According to DFT-PBE, the (110) surface of InAl2N3 in Cmc21 (4.9 Å film) has an electron affinity of 4.04 eV.